DFT results

transition-state theory on HSE06-D3(BJ)//r2SCAN+rVV10 predicts that SiHCl3 adsorbed on amorphous SiO2 with 4.1 OH per 100 Å² of surface (slab cell with a surface area of 1.45 nm²) (remark: not checked against measurements; one patch of a glass that a learned potential made; the slab has a lower form) has a Arrhenius activation energy of molecular desorption (250 °C) of 0.67 eV, a log10 of the rate constant of molecular desorption in s⁻¹ (150 °C) of 8.0, a log10 of the rate constant of molecular desorption in s⁻¹ (250 °C) of 9.6, a log10 of the rate constant of molecular desorption in s⁻¹ (350 °C) of 10.6 and a log10 of the rate constant of molecular desorption in s⁻¹ (450 °C) of 11.3.